Relaxed structures from a DFT study of F on N's site at the threading screw (c-type) dislocation in GaN (P63mc)

They can include metastable forms and reference structures, such as a clean host or a free molecule. Learned potentials proposed many of the starting structures, and made any amorphous part.

The defect in the dipole's cell (FGa336N335, charge +1, net moment 1 μB), relaxed in r2SCAN:
672
Lattice="17.5781 -19.2567 2.5678 20.6375 19.2567 -2.5087 0 0 10.3674" pbc="T T T"
N 15.378 13.297 -1.412
N 16.964 10.531 -1.349
N 23.31 10.566 -1.3
N 24.892 13.337 -1.292
N 20.138 10.549 -1.247
N 18.547 13.307 -1.204
N 21.721 13.323 -1.168
N 20.117 16.081 -0.964
N 23.291 16.095 -0.998
Ga 13.747 8.694 -0.925
Ga 26.497 8.764 -0.867
Ga 15.344 11.447 -0.814
Ga 15.34 5.946 -0.662
Ga 24.898 6 -0.652
Ga 16.937 8.699 -0.689
Ga 23.317 8.734 -0.658
Ga 24.915 11.49 -0.727
Ga 20.129 8.716 -0.598
Ga 18.533 11.454 -0.629
Ga 21.726 11.471 -0.599
Ga 16.935 14.199 -0.596
Ga 18.535 5.961 -0.508
Ga 21.721 5.98 -0.502
Ga 20.126 14.209 -0.472
Ga 23.318 14.226 -0.514
N 4.248 3.24 -0.256
Ga 16.948 3.21 -0.326
Ga 20.133 3.223 -0.271
Ga 23.301 3.244 -0.325
Ga 18.519 16.947 -0.263
Ga 21.705 16.963 -0.236
Ga 12.197 0.461 0.018
Ga 15.383 0.465 -0.008
Ga 18.566 0.468 0.008
Ga 21.736 0.479 0.022
Ga 24.882 0.507 0.007
N 32.852 3.225 0.049
N 7.494 3.229 0.054
N 9.263 0.388 0.232
Ga 2.636 2.287 0.226
Ga 5.828 2.286 0.348
Ga 23.38 -2.269 0.386
Ga 34.492 2.239 0.398
N 28.254 -3.168 0.472
Ga 13.825 -2.283 0.482
N 9.05 5.948 0.496
N 31.224 5.964 0.521
Ga 26.563 -2.25 0.617
Ga 31.249 2.315 0.628
N 10.618 8.701 0.688
Ga 24.979 -5.022 0.78
N 8.947 -3.142 0.776
N 10.738 3.212 0.803
N 29.548 3.25 0.794
N 29.654 8.735 0.76
N 7.429 -5.918 0.923
Ga 12.244 -5.018 0.912
Ga 10.634 -2.24 0.938
Ga 9.049 2.384 0.868
Ga 7.393 5.03 0.867
Ga 32.883 5.046 0.888
N 12.22 5.941 0.966
N 28.057 5.986 0.982
N 13.79 8.692 1.03
Ga 26.567 -7.786 1.073
N 31.373 -3.169 1.114
Ga 8.984 7.776 1.143
N 26.477 8.742 1.087
N 15.389 11.433 1.139
Ga 10.651 -7.76 1.152
Ga 28.151 -5.008 1.174
N 24.895 11.501 1.228
N 5.812 -3.161 1.313
N 15.37 5.916 1.295
N 24.896 5.96 1.302
N 16.962 8.682 1.265
N 23.309 8.723 1.296
N 18.553 11.455 1.324
Ga 29.738 -7.796 1.433
Ga 9.063 -4.978 1.367
N 13.799 3.134 1.435
N 26.487 3.176 1.387
Ga 10.581 5.021 1.386
Ga 29.704 5.077 1.419
N 18.549 5.93 1.447
N 20.136 8.702 1.356
N 21.723 11.479 1.354
N 16.98 14.206 1.357
N 23.307 14.254 1.44
Ga 7.474 -7.758 1.508
N 34.524 -3.18 1.488
Ga 29.725 -2.223 1.508
N 21.726 5.947 1.452
Ga 12.161 7.782 1.529
N 20.138 14.232 1.481
N 16.97 3.162 1.631
N 23.327 3.184 1.631
Ga 28.104 7.832 1.582
Ga 13.754 10.529 1.635
Ga 31.326 -5.044 1.659
N 7.161 -0.37 1.659
N 28.25 0.38 1.727
N 20.15 3.177 1.685
Ga 26.517 10.58 1.729
N 18.551 16.985 1.691
N 21.714 17.001 1.718
Ga 5.874 -5.025 1.785
N 1.023 -0.41 1.843
N 4.163 -0.389 1.8
N 32.871 -0.383 1.773
Ga 15.344 7.777 1.833
Ga 15.369 13.245 1.82
Ga 7.397 -2.25 1.887
N 36.068 -0.418 1.899
N 15.413 0.392 1.948
Ga 28.116 2.309 1.926
Ga 13.748 5.024 1.864
Ga 26.515 5.067 1.855
Ga 24.922 7.819 1.866
Ga 16.949 10.52 1.882
Ga 23.33 10.563 1.93
Ga 24.927 13.324 1.937
N 29.55 -0.278 2.014
N 12.25 0.287 1.974
N 18.589 0.416 1.964
N 21.775 0.424 1.979
N 24.978 0.416 1.969
Ga 18.54 7.787 1.995
Ga 21.732 7.805 2.007
Ga 20.139 10.542 1.984
Ga 18.547 13.274 2.025
Ga 32.905 -2.304 2.09
Ga 12.228 2.217 2.051
Ga 16.945 5.038 2.096
Ga 23.328 5.062 2.102
Ga 21.734 13.301 2.062
N 18.611 -16.024 2.245
Ga 4.249 -2.278 2.183
N 2.619 2.351 2.182
Ga 20.139 5.049 2.168
Ga 23.324 16.058 2.23
N 15.401 -16.032 2.301
N 17.017 -2.339 2.279
N 20.209 -2.328 2.264
N 23.413 -2.323 2.345
Ga 8.805 0.344 2.306
Ga 15.378 2.285 2.316
Ga 24.925 2.315 2.309
N 34.461 2.331 2.344
N 5.804 2.381 2.297
Ga 20.133 16.035 2.265
N 13.837 -2.363 2.434
Ga 18.559 2.297 2.4
Ga 21.743 2.307 2.406
N 16.997 -13.292 2.505
N 20.209 -13.286 2.508
N 18.613 -5.073 2.485
N 21.812 -5.065 2.533
N 18.605 -10.551 2.606
N 17.01 -7.814 2.632
N 20.211 -7.809 2.616
N 15.419 -5.082 2.586
N 26.646 -2.344 2.593
Ga 2.603 0.461 2.582
Ga 5.717 0.475 2.58
Ga 31.372 0.523 2.592
N 31.255 2.411 2.637
N 13.789 -13.286 2.662
N 23.423 -13.29 2.686
N 15.401 -10.553 2.69
N 21.813 -10.547 2.681
N 25.009 -5.053 2.735
Ga 17.004 -0.455 2.701
Ga 20.179 -0.448 2.706
Ga 23.365 -0.436 2.738
Ga 34.483 0.425 2.652
Ga 37.659 0.447 2.653
Ga 17.025 -16.98 2.795
N 13.812 -7.816 2.802
N 23.413 -7.802 2.751
Ga 13.845 -0.46 2.752
Ga 26.566 -0.439 2.76
N 8.964 2.269 2.824
N 7.421 5.06 2.821
N 32.85 5.078 2.836
N 25.015 -10.552 2.91
N 12.199 -10.537 2.928
N 12.232 -5.091 2.864
N 10.679 -2.422 2.898
N 26.6 -7.802 3.029
Ga 18.615 -3.203 2.979
Ga 21.8 -3.193 3.016
Ga 4.204 3.213 2.971
Ga 15.42 -14.229 3.131
Ga 18.608 -14.223 3.058
Ga 21.793 -14.221 3.143
N 10.61 -7.769 3.109
N 28.198 -5.07 3.133
Ga 15.443 -3.211 3.068
Ga 10.716 -0.535 3.105
N 9.03 7.766 3.101
Ga 17.016 -11.472 3.24
Ga 20.201 -11.467 3.238
Ga 17.027 -5.961 3.206
Ga 20.207 -5.954 3.182
Ga 24.996 -3.173 3.188
Ga 32.896 3.19 3.21
Ga 15.431 -8.718 3.347
Ga 18.613 -8.714 3.257
Ga 21.796 -8.709 3.32
Ga 23.389 -5.946 3.308
N 9.01 -4.989 3.327
Ga 7.378 3.179 3.267
N 10.626 4.969 3.348
Ga 13.831 -11.462 3.401
Ga 23.383 -11.469 3.398
N 29.783 -7.805 3.39
Ga 13.854 -5.972 3.388
Ga 12.302 -3.239 3.366
N 29.917 -2.499 3.448
N 29.641 5.04 3.364
Ga 24.973 -8.715 3.532
N 7.432 -7.751 3.466
N 12.203 7.75 3.487
N 28.067 7.804 3.534
Ga 12.24 -8.697 3.582
Ga 26.554 -5.959 3.599
N 31.414 -5.098 3.608
N 13.789 10.524 3.591
Ga 10.651 -11.452 3.708
Ga 10.656 -5.928 3.733
N 5.844 -4.978 3.743
Ga 28.185 -3.248 3.697
Ga 8.979 5.924 3.721
Ga 31.304 5.96 3.749
N 26.486 10.569 3.683
N 7.429 -2.17 3.845
N 13.795 4.983 3.821
N 26.464 5.048 3.805
N 15.375 7.76 3.789
N 24.895 7.805 3.819
N 16.966 10.529 3.835
N 15.379 13.292 3.773
Ga 9.063 -8.683 3.916
Ga 28.148 -8.72 3.86
N 28 2.287 3.877
N 18.552 7.776 3.948
Ga 10.571 8.695 3.915
N 20.141 10.546 3.937
N 23.312 10.562 3.884
N 24.895 13.331 3.892
Ga 29.747 -5.979 4.017
Ga 9.08 -3.161 3.981
N 33.001 -2.306 4.038
N 12.241 2.174 3.996
Ga 10.565 3.136 3.996
Ga 29.668 3.226 3.978
N 21.725 7.792 3.96
Ga 29.703 8.73 3.989
N 18.553 13.3 3.98
N 21.723 13.322 4.016
N 4.254 -2.231 4.138
Ga 29.724 -0.716 4.068
N 16.966 5.009 4.051
N 20.14 5.025 4.121
N 23.307 5.039 4.054
Ga 7.478 -5.923 4.151
Ga 12.152 5.928 4.193
Ga 28.098 5.988 4.205
N 20.12 16.08 4.22
N 23.293 16.093 4.186
N 15.383 2.244 4.27
N 24.884 2.287 4.259
Ga 13.747 8.693 4.259
Ga 26.514 8.739 4.315
Ga 31.391 -3.319 4.357
N 18.56 2.263 4.354
N 21.731 2.275 4.36
Ga 15.344 11.443 4.37
Ga 5.896 -3.172 4.538
N 31.354 0.301 4.514
N 2.645 0.502 4.534
N 5.848 0.536 4.512
Ga 15.341 5.945 4.522
Ga 24.915 5.993 4.531
Ga 16.938 8.697 4.495
Ga 23.323 8.73 4.526
Ga 24.921 11.481 4.457
N 34.504 0.466 4.606
N 37.676 0.488 4.607
Ga 26.503 3.266 4.61
Ga 20.132 8.713 4.586
Ga 18.536 11.449 4.556
Ga 21.728 11.469 4.584
Ga 16.941 14.186 4.591
Ga 34.537 -3.259 4.711
N 13.777 -0.51 4.708
N 16.978 -0.493 4.655
N 20.161 -0.484 4.66
N 23.32 -0.477 4.69
N 26.411 -0.474 4.717
Ga 13.742 3.197 4.658
Ga 18.537 5.96 4.676
Ga 21.727 5.978 4.682
Ga 20.128 14.207 4.712
Ga 23.32 14.223 4.67
N 17.008 -16.92 4.752
N 18.601 -3.228 4.934
Ga 7.506 -0.401 4.898
Ga 28.022 0.509 4.924
N 4.246 3.241 4.928
Ga 16.951 3.21 4.858
Ga 20.14 3.223 4.913
Ga 23.321 3.245 4.856
Ga 18.521 16.947 4.918
Ga 21.706 16.962 4.948
N 18.602 -14.177 5.013
N 15.393 -3.234 5.024
N 21.808 -3.223 4.972
Ga 32.942 -0.586 5.014
Ga 4.259 -0.448 5.034
N 15.402 -14.187 5.087
N 21.8 -14.166 5.096
N 20.213 -5.965 5.136
N 25.02 -3.216 5.148
Ga 1.062 -0.465 5.071
Ga 36.097 -0.487 5.122
N 10.464 -0.406 5.085
N 17.003 -11.446 5.194
N 20.207 -11.439 5.191
N 18.609 -8.705 5.21
N 17.006 -5.969 5.16
Ga 12.197 0.461 5.202
Ga 15.384 0.465 5.176
Ga 18.567 0.468 5.191
Ga 21.737 0.481 5.205
Ga 24.882 0.513 5.187
N 7.494 3.23 5.238
N 32.803 3.175 5.177
N 15.403 -8.707 5.301
N 21.815 -8.705 5.274
N 13.796 -5.964 5.344
N 23.421 -5.963 5.264
N 12.167 -3.206 5.329
N 13.803 -11.447 5.356
N 23.41 -11.449 5.352
N 9.263 0.388 5.416
Ga 2.634 2.287 5.41
Ga 15.429 -16.067 5.534
Ga 18.606 -16.052 5.474
N 12.198 -8.702 5.538
N 25.016 -8.717 5.489
Ga 17.007 -2.285 5.508
Ga 20.194 -2.281 5.491
Ga 34.458 2.242 5.544
Ga 5.827 2.287 5.532
N 26.621 -5.957 5.558
Ga 23.381 -2.266 5.569
Ga 17.014 -13.304 5.733
Ga 20.195 -13.296 5.737
N 10.607 -11.462 5.665
N 10.59 -5.933 5.692
Ga 18.611 -5.036 5.715
N 28.249 -3.172 5.658
Ga 13.825 -2.283 5.666
Ga 31.337 1.979 5.666
N 9.051 5.949 5.68
N 31.233 5.959 5.704
Ga 18.608 -10.545 5.837
N 28.196 -8.73 5.817
Ga 20.204 -7.789 5.846
Ga 15.427 -5.038 5.817
Ga 21.798 -5.031 5.762
Ga 26.561 -2.242 5.798
Ga 13.841 -13.301 5.898
Ga 23.377 -13.302 5.913
Ga 15.426 -10.546 5.921
Ga 21.793 -10.543 5.91
N 9.02 -8.697 5.873
Ga 17.019 -7.791 5.863
N 10.618 8.704 5.872
N 29.658 8.728 5.945
Ga 13.834 -7.788 6.032
Ga 23.39 -7.788 5.98
N 29.788 -5.959 5.974
Ga 24.979 -5.021 5.963
N 8.946 -3.144 5.96
N 29.741 3.121 5.978
N 10.738 3.212 5.987
Ga 32.861 4.986 6.038
Ga 24.978 -10.555 6.139
N 7.429 -5.923 6.107
Ga 12.244 -5.02 6.096
Ga 10.633 -2.242 6.122
Ga 9.049 2.384 6.052
Ga 7.393 5.031 6.051
N 12.22 5.943 6.15
Ga 12.241 -10.539 6.154
N 28.08 5.946 6.151
N 13.791 8.695 6.214
Ga 10.651 -7.764 6.336
Ga 26.567 -7.786 6.257
N 31.379 -3.178 6.295
Ga 8.985 7.777 6.327
N 26.486 8.729 6.268
N 15.388 11.441 6.323
Ga 28.149 -5.008 6.362
N 16.962 8.685 6.448
N 24.897 11.496 6.411
N 5.813 -3.163 6.497
N 15.37 5.917 6.479
N 24.908 5.954 6.487
N 20.137 8.704 6.54
N 23.313 8.72 6.479
N 18.551 11.46 6.509
N 21.724 11.478 6.537
N 16.975 14.221 6.545
Ga 29.737 -7.798 6.617
Ga 9.063 -4.98 6.55
N 13.799 3.134 6.619
N 26.527 3.174 6.564
Ga 10.581 5.022 6.569
Ga 29.731 5.002 6.551
N 18.55 5.931 6.631
N 21.73 5.946 6.636
N 23.307 14.252 6.624
Ga 7.476 -7.764 6.692
N 34.535 -3.2 6.669
Ga 29.734 -2.234 6.689
Ga 12.161 7.784 6.713
Ga 28.115 7.806 6.75
N 20.137 14.233 6.664
Ga 31.325 -5.052 6.842
N 7.162 -0.371 6.843
N 16.972 3.163 6.815
N 23.339 3.183 6.813
Ga 13.754 10.533 6.819
N 28.242 0.374 6.897
N 20.155 3.177 6.868
Ga 26.52 10.571 6.909
N 18.549 16.99 6.871
N 21.713 17.001 6.902
Ga 5.875 -5.027 6.969
N 32.942 -0.465 6.977
N 1.025 -0.41 7.027
N 4.164 -0.39 6.984
Ga 13.749 5.024 7.048
Ga 26.531 5.059 7.037
Ga 15.344 7.779 7.017
Ga 24.927 7.814 7.048
Ga 15.366 13.256 7.004
Ga 7.397 -2.251 7.07
N 36.077 -0.413 7.081
N 15.414 0.392 7.132
N 18.59 0.416 7.147
Ga 28.167 2.302 7.077
Ga 16.947 10.524 7.066
Ga 23.331 10.562 7.113
Ga 24.927 13.321 7.12
N 29.512 -0.269 7.209
N 12.25 0.287 7.158
N 21.776 0.425 7.162
N 24.978 0.417 7.151
Ga 12.229 2.217 7.235
Ga 18.54 7.788 7.179
Ga 21.734 7.804 7.19
Ga 20.138 10.544 7.167
Ga 18.542 13.282 7.21
Ga 21.733 13.301 7.246
Ga 32.919 -2.351 7.304
Ga 16.946 5.039 7.28
Ga 23.333 5.061 7.283
N 18.606 -16.026 7.431
Ga 4.25 -2.278 7.366
N 20.21 -2.327 7.447
N 2.614 2.351 7.366
Ga 20.141 5.05 7.351
Ga 20.13 16.037 7.448
Ga 23.323 16.057 7.413
N 15.393 -16.04 7.495
N 17.017 -2.339 7.463
N 23.414 -2.322 7.528
Ga 8.805 0.343 7.489
Ga 15.379 2.285 7.5
Ga 24.942 2.315 7.482
N 34.394 2.338 7.528
N 5.802 2.381 7.481
N 13.837 -2.363 7.618
Ga 31.416 0.555 7.613
Ga 18.561 2.298 7.583
Ga 21.749 2.308 7.588
N 16.993 -13.295 7.689
N 20.208 -13.286 7.692
N 18.613 -5.073 7.669
N 21.813 -5.064 7.717
N 18.604 -10.552 7.791
N 17.008 -7.817 7.816
N 20.211 -7.809 7.799
N 15.418 -5.082 7.77
N 26.646 -2.335 7.776
Ga 34.49 0.413 7.842
Ga 37.662 0.445 7.841
Ga 2.604 0.461 7.766
Ga 5.718 0.475 7.763
N 13.778 -13.308 7.855
N 23.423 -13.289 7.87
N 15.397 -10.559 7.875
N 21.813 -10.547 7.865
N 23.413 -7.801 7.935
N 25.012 -5.049 7.919
Ga 13.845 -0.461 7.936
Ga 17.004 -0.455 7.885
Ga 20.18 -0.447 7.89
Ga 23.365 -0.434 7.922
Ga 26.554 -0.434 7.949
Ga 17.019 -16.983 7.978
N 13.811 -7.818 7.986
N 12.232 -5.092 8.048
N 8.963 2.269 8.008
N 7.42 5.06 8.005
N 32.825 5.087 8.004
N 12.196 -10.541 8.11
N 25.016 -10.55 8.095
N 10.679 -2.423 8.082
Ga 18.606 -14.224 8.241
N 26.604 -7.794 8.213
Ga 18.615 -3.204 8.163
Ga 21.801 -3.193 8.199
Ga 4.201 3.213 8.155
Ga 15.416 -14.234 8.314
Ga 21.792 -14.221 8.326
N 10.609 -7.772 8.293
N 28.205 -5.048 8.32
Ga 15.443 -3.211 8.252
Ga 10.716 -0.535 8.289
N 9.03 7.766 8.285
Ga 17.014 -11.474 8.424
Ga 20.201 -11.467 8.422
Ga 18.613 -8.715 8.441
Ga 17.027 -5.963 8.389
Ga 20.208 -5.954 8.365
Ga 24.998 -3.171 8.37
F 31.009 2.908 8.443
Ga 7.377 3.179 8.45
Ga 15.429 -8.722 8.53
Ga 21.797 -8.709 8.504
Ga 23.391 -5.945 8.491
N 9.01 -4.991 8.511
Ga 12.302 -3.239 8.549
Ga 32.98 3.279 8.507
N 10.626 4.97 8.531
N 29.559 5.141 8.515
Ga 13.823 -11.475 8.58
Ga 23.384 -11.468 8.582
N 7.433 -7.754 8.649
N 29.784 -7.798 8.574
Ga 13.853 -5.973 8.572
N 29.928 -2.432 8.641
Ga 24.976 -8.711 8.716
N 12.203 7.75 8.671
N 28.045 7.851 8.707
Ga 12.239 -8.702 8.765
Ga 26.561 -5.948 8.782
N 31.411 -5.079 8.792
N 13.789 10.525 8.774
Ga 10.653 -11.464 8.894
Ga 10.656 -5.93 8.916
N 5.844 -4.98 8.927
Ga 28.198 -3.217 8.881
Ga 8.978 5.924 8.904
Ga 31.262 5.97 8.932
N 26.479 10.586 8.864
Ga 28.149 -8.716 9.044
N 7.429 -2.171 9.029
N 27.919 2.267 9.031
N 13.794 4.983 9.005
N 26.45 5.053 8.998
N 15.375 7.76 8.972
N 24.889 7.81 9.003
Ga 9.063 -8.688 9.099
N 18.551 7.777 9.131
N 21.722 7.794 9.143
Ga 10.571 8.696 9.099
Ga 29.748 -5.97 9.202
Ga 9.08 -3.162 9.164
Ga 29.788 -0.614 9.238
N 12.241 2.175 9.179
Ga 10.564 3.136 9.18
N 16.964 5.009 9.234
N 23.298 5.038 9.237
Ga 29.697 8.743 9.17
Ga 7.478 -5.925 9.335
N 32.985 -2.268 9.252
N 4.254 -2.232 9.322
Ga 29.321 3.467 9.326
N 20.136 5.025 9.304
N 24.848 2.275 9.436
Ga 12.152 5.929 9.377
Ga 28.045 6.069 9.396
Ga 31.383 -3.298 9.549
N 15.381 2.244 9.454
N 18.555 2.262 9.537
N 21.719 2.272 9.541
N 31.383 0.542 9.588
Ga 5.896 -3.173 9.722
N 2.645 0.501 9.718
N 5.848 0.536 9.695
N 16.978 -0.493 9.839
N 20.16 -0.485 9.844
N 34.515 0.484 9.793
N 37.677 0.489 9.793
Ga 13.741 3.197 9.841
Ga 26.435 3.261 9.802
N 16.993 -16.921 9.937
Ga 34.526 -3.235 9.902
N 13.777 -0.51 9.892
N 23.321 -0.48 9.874
N 26.423 -0.473 9.904
N 18.601 -3.229 10.118
Ga 7.507 -0.402 10.082
Ga 28.028 0.513 10.133
N 18.597 -14.177 10.196
N 15.393 -3.233 10.208
N 21.807 -3.224 10.156
Ga 32.89 -0.478 10.17
Ga 4.26 -0.449 10.217
N 15.391 -14.187 10.271
N 21.798 -14.166 10.28
N 17.006 -5.969 10.343
N 20.213 -5.966 10.32
N 25.02 -3.216 10.331
Ga 1.062 -0.465 10.256
Ga 36.095 -0.487 10.309
N 10.464 -0.406 10.269
N 17 -11.447 10.378
N 20.206 -11.44 10.375
N 18.608 -8.706 10.394
N 23.421 -5.963 10.448
N 13.798 -11.439 10.536
N 23.41 -11.449 10.536
N 15.403 -8.706 10.484
N 21.815 -8.705 10.458
N 13.796 -5.963 10.528
N 12.167 -3.205 10.513
Ga 15.419 -16.066 10.715
Ga 18.6 -16.052 10.658
N 12.197 -8.699 10.722
N 25.017 -8.717 10.672
N 26.622 -5.956 10.741
Ga 17.007 -2.285 10.692
Ga 20.194 -2.282 10.675
Ga 17.01 -13.305 10.918
Ga 20.193 -13.297 10.92
N 10.602 -11.454 10.852
N 10.591 -5.93 10.875
Ga 18.611 -5.036 10.899
Ga 21.797 -5.032 10.946
Ga 18.606 -10.546 11.02
N 28.197 -8.729 11.001
Ga 17.019 -7.791 11.046
Ga 20.204 -7.789 11.029
Ga 15.427 -5.037 11
Ga 13.834 -13.284 11.072
Ga 23.376 -13.302 11.096
Ga 15.425 -10.544 11.103
Ga 21.792 -10.544 11.094
N 9.019 -8.687 11.055
Ga 13.834 -7.787 11.216
Ga 23.39 -7.788 11.164
N 29.791 -5.956 11.158
Ga 24.978 -10.555 11.322
Ga 12.237 -10.534 11.339
